Simulation summary

[scalar-relativistic ωB97M-V] two-atom system of uncharged O and Kr in free space, lowest-energy electronic solution found, vs. two non-interacting atoms (remark: not checked against measurements): pair interaction energy at an interatomic distance of 2.8 Å = 0.020 eV
[HSE06 hybrid DFT] HfO2 over a SiO2 interfacial layer on Si(110), Si dangling bond (backed by three Si, a centre of the Pb family) near the interface, interface 1 (SiO2 on the upper Si(110) face), 0.8 Å into the Si (remark: one site in one model): integrated spin density in charge state 0 = 1 μB, shortest bond distance from the Si atom, to a neighboring Si, charge state 0 = 2.311 Å, intrinsic atomic orbital (IAO) partial charge of Si in charge state 0 = -0.10 e, largest local magnetic moment by Hirshfeld analysis, on Si, charge state 0 = 0.56 μB
[rev-vdW-DF2 on r²SCAN+rVV10 geometries] amorphous Si2N2O, one Kr atom (remark: not checked against measurements; a learned potential made the glass; in some cells counted from a lower form of the glass): 5-cell median of the bottleneck energy on the easiest diffusion path through the glass, relative to the most stable site = 5.25 eV
[HSE06 hybrid DFT] bixbyite In2O3 in Ia-3, Ti on In's site next to interstitial O, in its lowest form at each charge (remark: not checked against measurements): relaxation volume (charge state +2, electron reservoir at the VBM) = 3.3 Å^3, relaxation volume ΔV_rel of the +2 charge state, Fermi energy at the conduction band edge = 15.2 Å^3
[r²SCAN + Boltzmann transport with a constant mean free path] PdBi in P63/mmc, r2SCAN structure (remark: not checked against measurements): three-axis-averaged transverse orbital Δρ/ρ(0) at Bℓ = 100 T nm (ℓ the mean free path) = 0.83 %, three-axis-averaged transverse orbital Δρ/ρ(0) at Bℓ = 1000 T nm (ℓ the mean free path) = 26 %, relative resistivity change from orbital motion in a longitudinal magnetic field, averaged over three axes at Bℓ = 100 T nm = 0.39 %, relative resistivity change from orbital motion in a longitudinal magnetic field, averaged over three axes at Bℓ = 1000 T nm = 12 %
[DFT-LDA] wurtzite Al0.75Sc0.25N with 16.7% Y on the cation sublattice, (0001) film, -1% epitaxial strain, one Al28Sc12Y8N48 SQS supercell (remark: the same calculation in r2SCAN+rVV10 missed its lab check): kt2 (electromechanical coupling) = 20.9 %
[optB88-vdW//rev-vdW-DF2] CH3CH(CH3)OH adsorbed on N/Ti-terminated TiN(100) (remark: the same calculation in rev-vdW-DF2 missed its lab check): ΔE_ads (negative for stable adsorption) = -0.92 eV, formation energy taking CH4(g), H2O(g) and H2(g) as reference states = 1.20 eV
[r²SCAN+rVV10] gaseous tricarbonyl(1,3-cyclohexadiene)ruthenium (Ru(chd)(CO)3), C atom (bonded to O and Ru; one of 3 alike), isolated molecule: length of the C–O bond = 1.15 Å, length of the C–Ru bond = 1.91 Å
[r2SCAN meta-GGA] amorphous InGaZnO4, O atom (bonded to 2 In, 1 Ga and 1 Zn; 3.25 Å from the defect) at an O vacancy holding two H (charge +2; as one H on metal and a hydroxyl; the missing O was bonded to 2 In and 1 Ga; nearest metals Ga at 1.8 Å, In at 2.1 Å, In at 3.0 Å, Ga at 3.7 Å and Ga at 3.7 Å) (remark: not checked against measurements; a learned potential made the glass; without the cell's charged background, about 0.2 eV higher per unit of positive charge; with the core hole its sign may differ): initial-state oxygen 1s core-electron binding energy minus its mean value in the film without defects = 0.15 eV, ΔEB(O 1s, initial state) with respect to the same site in the defect-free cell = -0.01 eV
[r²SCAN+rVV10] Cl-covered Ir(111) at a coverage of 11.8 Cl atoms/nm², starting from the clean surface, surface unit cell of 0.76 nm² (remark: a rebuilt layer, which a real surface needn't reach): mean q_Bader(Ir) before modification, lifted surface Ir bonded to 5 added Cl atoms = -0.07 e, ⟨q_Bader⟩ after modification, lifted surface Ir bonded to 5 added Cl = 0.94 e
[ωB97M-V/SMD//B3LYP-D4 with no outer waters] aqueous [Sn(NH2OH)(OH)4(H2O)] complex, distorted octahedral, singlet, ligand bound by 1 amine N, protonated at O on N; ligand, in any protonation state: hydroxylamine: Sn IAO atomic charge = 1.93 e, Σq_IAO over the NH2OH ligand = 0.16 e, IAO charge per coordinated OH group (avg.) = -0.56 e, sum of IAO atomic charges over the coordinated water molecule = 0.16 e, IAO charge on the most positive H = 0.437 e
[r²SCAN-D4//ωB97X-D3(BJ)] dissociative electron capture by gaseous SiBr3I to give SiBr2I + Br⁻ (remark: not checked against measurements): thermochemical threshold at 0 K = 0.26 eV
[LC-ωPBE-D3(BJ)/SMD//B3LYP-D4 with no outer waters] displacement of 2 H2O from [Zn(H2O)6]²⁺(aq) by C3H2O4²⁻(aq) to form [Zn(C3H2O4)(H2O)4](aq), ligand, in any protonation state: malonate (remark: the same calculation in ωB97M-V/SMD missed its lab check; the method's mean absolute error on like measurements is 8.8 log units): log K for binding at 25 °C = 13.4
[BEEF-vdW on rev-vdW-DF2 geometries] bare (0001)-oriented ruthenium surface, ordered monolayer of the thiol C12H23F3S (R-SH → RS* + ½ H2, R = 12,12,12-trifluorododecyl), 3.97 molecules/nm², 1 per cell (remark: this kind of calculation missed its lab check; such changes were mostly too negative): Φ_coated − Φ_uncoated = -0.70 eV
[transition-state theory on rev-vdW-DF2//r²SCAN+rVV10] a-HfO2 with 6.7 F/nm², ligand transfer F* + TiCl4 → Cl* + TiFCl3, which hands Cl to a top Hf atom (originally bonded to 5 F and 1 O), surface unit cell of 1.19 nm² (remark: r2SCAN+rVV10 missed its lab check on barriers; a higher saddle may lie on the way; a lower path may exist; a more strongly bound state lies off this path; much of the barrier may be the way back from a partly reacted state; one patch of a glass that a learned potential made; the barrier may be largely the molecule's release from another site; the products lie above the transition state; the surface is metastable, as it has a lower form; this method's largest rise lies between other states): common logarithm of the elementary-step rate constant in s⁻¹ at 150 °C, referenced to the adsorbed state = 5.2, common logarithm of the elementary-step rate constant in s⁻¹ at 250 °C, referenced to the adsorbed state = 6.8, common logarithm of the elementary-step rate constant in s⁻¹ at 350 °C, referenced to the adsorbed state = 7.9
[r²SCAN-D4/SMD//B3LYP-D4] Si–O bond scission by HF in water for the SiH(OH)2–OSiH3 cluster model of hydrogen silsesquioxane (HSQ), plus 3 explicit H2O, etchant conc. 1 M, proceeding associatively (remark: this method missed its lab check): ΔG of the reactant complex vs. separated reactants (25 °C) = 7.9 kJ/mol, G_rel of the Si–F bond-forming, H-transfer transition state TS1 (25 °C, zero at separated reactants) = 47.7 kJ/mol, relative Gibbs energy of intermediate 1 (adduct, 25 °C, separated reactants = 0) = 32.4 kJ/mol, Gibbs energy ΔG of the 2nd intermediate (addition complex) relative to the infinitely separated reactants at 25 °C = 32.8 kJ/mol, ΔG of the product complex vs. separated reactants (25 °C) = 7.9 kJ/mol